Compound, Symmetry, Theory, Result, experiment
hexagonal LiCaBO3, P-6, HSE06, theoretical minimum direct band gap 6.11 eV, -
triclinic Cd13Sb10, P-1, HSE06, theoretical minimum direct band gap 0.66 eV, -
CsKCu4P2, R3m, HSE06, theoretical minimum direct band gap 2.38 eV; volumetric mass density 3.66 g/cm^3; energy above the lowest-energy combination of other phases 14 meV per atom, -
TlLuSe2, R-3m, HSE06+D3, theoretical minimum direct band gap 2.46 eV; volumetric mass density 8.36 g/cm^3; energy above the lowest-energy combination of other phases -81 meV per atom, -
hexagonal BiAu3S3, P63, HSE06, theoretical minimum direct band gap 1.74 eV, -
cubic K3TlS2, Pn-3m, HSE06, theoretical minimum direct band gap 1.41 eV, -
Hf7O11N2, P1, HSE06, theoretical minimum direct band gap 5.12 eV, -
δ-SrSiO3, -, HSE06, theoretical minimum direct band gap 6.19 eV, -
triclinic Si2H5Cl3, P-1, r2SCAN+D4, theoretical minimum direct band gap 6.14 eV, -
tetragonal NaCd2AlS4, I-4, HSEsol, theoretical minimum direct band gap 3.09 eV; volumetric mass density 3.56 g/cm^3; energy above the lowest-energy combination of other phases 37 meV per atom, -
vacancy-ordered double perovskite Cs2TiBr6, -, HSE06, theoretical minimum direct band gap 2.78 eV, -
trigonal Ge5As2S5, P3m1, PBE, theoretical minimum direct band gap 0.49 eV, -
monoclinic NiPSe3, C2/m, r2SCAN+rVV10, theoretical minimum direct band gap 1.29 eV, optical gap = 1.2 eV
rhombohedral Na5AuAs2, R-3m, HSE06, theoretical minimum direct band gap 1.50 eV; theoretical E_g (with SOC) 0.77 eV, -
Lu2Te4O11, C2/c, r2SCAN, theoretical minimum direct band gap 3.88 eV, -
orthorhombic Rb7Mn2F11, Cmmm, r2SCAN+U, theoretical minimum direct band gap 3.76 eV, -
orthorhombic CoGeO3, Fdd2, r2SCAN+U, theoretical minimum direct band gap 1.22 eV, -
trigonal Sr3MnTa2O9, P-3m1, r2SCAN+U+rVV10, theoretical minimum direct band gap 2.00 eV, -
trigonal AgScSe2, P-3m1, HSE06, theoretical minimum direct band gap 2.26 eV; volumetric mass density 5.88 g/cm^3; energy above the lowest-energy combination of other phases 7 meV per atom, "AgScSe2 (orthorhombic, AgErSe2 type, P212121): density = 5.33 g/cm³ (X-ray density)"
cubic NaTl2ScF6, Fm-3m, r2SCAN0, theoretical minimum direct band gap 6.73 eV; volumetric mass density 6.25 g/cm^3; energy above the lowest-energy combination of other phases -33 meV per atom, -
rhombohedral CsTaF6, R-3, r2SCAN, theoretical minimum direct band gap 7.20 eV, -
chalcopyrite CuGaS2, I-42d, HSE06, theoretical minimum direct band gap 2.15 eV; volumetric mass density 4.33 g/cm^3; energy above the lowest-energy combination of other phases -103 meV per atom, "band gap = 2.43 eV (chalcopyrite, direct), density = 4.35 g/cm³ (chalcopyrite)"
rhombohedral Rb2TaNbO6, R3m, r2SCANh, theoretical minimum direct band gap 3.77 eV; volumetric mass density 6.71 g/cm^3; energy above the lowest-energy combination of other phases 33 meV per atom, -
hexagonal RbSnBi, P63mc, HSE06, theoretical minimum direct band gap 0.29 eV; volumetric mass density 5.54 g/cm^3; energy above the lowest-energy combination of other phases -15 meV per atom, -